Calculated properties

With SevenNet-0 (machine-learned potential), we obtain for SnGeSiTe6 (Cc) (remark: doubtful: it relaxed to a cell whose proportions differ from the given one's by over 8%) a lowest q = 0 optical phonon frequency ν_opt (minus sign if imaginary) of 14.46 cm^-1.
Calculations on hafnium nitride (P6_3/mmc) (at 5 gigapascals) with DFT (PBE) yield a lowest q = 0 optical phonon frequency ν_opt (minus sign if imaginary) of 128.4 cm^-1.
Calculations on a two-dimensional structure of molybdenum disulfide (uniaxially strained by +1% along a shortest lattice vector, transverse dimensions unchanged) with Stillinger-Weber (force field) yield a lowest q = 0 optical phonon frequency ν_opt (minus sign if imaginary) of 268.6 cm^-1.
With DFT (PBEsol), we obtain for ordered Cd0.5Zn0.5S0.5Se0.5 (R3m) (-1% (0001) biaxial strain) a lowest q = 0 optical phonon frequency ν_opt (minus sign if imaginary) of 44.60 cm^-1.
Calculations on HfSi2GeO8 (Pm) with r2SCAN+rVV10 yield a lowest q = 0 optical phonon frequency ν_opt (minus sign if imaginary) of 95.05 cm^-1.
Calculations on HfF2I2 (Cmmm) (at 1 gigapascals) with PET-OMAD-S+D3(BJ) (machine-learned potential) yield a lowest q = 0 optical phonon frequency ν_opt (minus sign if imaginary) of 34.41 cm^-1.
Calculations on KTlAl2H8 (Cmmm) with PET-MAD-S 1.6 (machine-learned potential) yield a lowest q = 0 optical phonon frequency ν_opt (minus sign if imaginary) of -67.09 cm^-1.
Calculations on CaAl2 (P6/mmm) (initially P6/mmm) with DFT (PBE) yield a lowest q = 0 optical phonon frequency ν_opt (minus sign if imaginary) of 148.8 cm^-1.
Experimentally, unstrained Si3N4 (amorphous) has an electronic permittivity of 3.8. Calculations on alpha-silicon nitride (P31c) (-1.6% (0001) biaxial strain) with DFT (PBEsol) yield a lowest q = 0 optical phonon frequency ν_opt (minus sign if imaginary) of 188.2 cm^-1 and a ⟨ε∞⟩ of 4.312.
With DFT (PBE), we obtain for NaAsF4 (R-3m) a lowest q = 0 optical phonon frequency ν_opt (minus sign if imaginary) of -207.5 cm^-1 and a ⟨ε∞⟩ of 3.107.
With MACE-MPA-0 (machine-learned potential), we obtain for Au3Cu3Sn2 (P-6m2) a lowest q = 0 optical phonon frequency ν_opt (minus sign if imaginary) of 28.53 cm^-1.
Calculations on NaCuSe (P4/nmm) with DFT (PBEsol) yield a lowest q = 0 optical phonon frequency ν_opt (minus sign if imaginary) of 52.60 cm^-1.
With DFT-LDA, we obtain for ScCu2 (I4/mmm) (+1.6% (001) biaxial strain) a lowest q = 0 optical phonon frequency ν_opt (minus sign if imaginary) of 152.7 cm^-1.
Calculations on Ti2CrB2 (P4/mbm) with PET-OMat-S (machine-learned potential) yield a lowest q = 0 optical phonon frequency ν_opt (minus sign if imaginary) of 179.9 cm^-1.
Calculations on a two-dimensional structure of ScAsSe2Te (with the lattice vectors of ScSbSe2Te) with r2SCAN+D3(BJ) yield a lowest q = 0 optical phonon frequency ν_opt (minus sign if imaginary) of -42.47 cm^-1.
Calculations on CsKBr2 (P-3m1) (+0.75% biaxial strain in the (0001) plane) with PET-OMat-S (machine-learned potential) yield a lowest q = 0 optical phonon frequency ν_opt (minus sign if imaginary) of 46.31 cm^-1.
Calculations on Ti5SnN6 (C2/m) with PET-MAD-S 1.6 (machine-learned potential) yield a lowest q = 0 optical phonon frequency ν_opt (minus sign if imaginary) of 143.3 cm^-1.
Calculations on 2H-CuGaO2 (P63/mmc) (-1.5% biaxial strain in the (0001) plane, other dimensions held) with WC yield a lowest q = 0 optical phonon frequency ν_opt (minus sign if imaginary) of 39.88 cm^-1.
Calculations on MgLi2 (Fd-3m) (ε_biax = +2% in the (001) plane, all other strains zero) with DFT (PBEsol) yield a lowest q = 0 optical phonon frequency ν_opt (minus sign if imaginary) of 30.37 cm^-1.
Calculations on fluorite-type cobalt disilicide (Fm-3m) with DFT-LDA yield a lowest q = 0 optical phonon frequency ν_opt (minus sign if imaginary) of 342.3 cm^-1.
Calculations on Cd2ZnTe3 (Imm2) (-0.75% uniaxial strain parallel to [001]) with bond-order (force field) yield a lowest q = 0 optical phonon frequency ν_opt (minus sign if imaginary) of 61.57 cm^-1.
With r2SCAN+rVV10, we obtain for ordered LiCl0.8Br0.2 (I4/mmm) (at 16 gigapascals) a lowest q = 0 optical phonon frequency ν_opt (minus sign if imaginary) of 84.46 cm^-1.
Calculations on wurtzite indium antimonide (ε_biax = -1.5% in the (0001) plane, all other strains zero) with DFT-LDA yield a lowest q = 0 optical phonon frequency ν_opt (minus sign if imaginary) of 26.87 cm^-1.
Calculations on RuNi2Si (Fm-3m) with MACE-MPA-0 (machine-learned potential) yield a lowest q = 0 optical phonon frequency ν_opt (minus sign if imaginary) of 143.4 cm^-1.